ωB97M-V//ωB97X-D3(BJ) run on gaseous RhMe, name: methylrhodium (remark: a ground state's spin is unsure) finished: Rh 5s share of the orbital emptied by vertical ionization = 37 %, C 2p share of the orbital emptied by vertical ionization = 32 %, Rh 4d share of the orbital emptied by vertical ionization = 26 %, root-mean-square radius of the orbital emptied by vertical ionization = 1.6 Å